According to DFT (r2SCAN), Ni2PrSi2 (space group I4/mmm, No. 139) has a shear modulus of elasticity of 74 GPa and a tensile modulus of 186 GPa.
At the DFT (r2SCAN) level, MgCu2Zn (space group Fm-3m) shows a shear modulus of elasticity of 40 GPa and a tensile modulus of 105 GPa.
At the DFT (r2SCAN) level, GaMo2Nb (space group P4_2/mmc, No. 131) shows a shear modulus of elasticity of 107 GPa and a tensile modulus of 275 GPa.
At the DFT (r2SCAN) level, HfTi2Cu (space group P4/mmm) shows a shear modulus of elasticity of 36 GPa and a tensile modulus of 97 GPa.
According to DFT (PBEsol), C7Ca (space group Cmmm, No. 65) has a shear modulus of elasticity of 92 GPa and a tensile modulus of 232 GPa.
At the DFT (r2SCAN) level, BaPd2Al2 (space group P4/nmm) shows a shear modulus of elasticity of 15 GPa and a tensile modulus of 43 GPa.
At the r²SCAN+rVV10 level, NbScTe3 (space group P3m1, No. 156) shows a shear modulus of elasticity of 25 GPa and a tensile modulus of 62 GPa.
At the r²SCAN+rVV10 level, ordered Mg0.25Cd0.75Sb2 (space group C222, No. 21) shows a shear modulus of elasticity of 15 GPa and a tensile modulus of 40 GPa.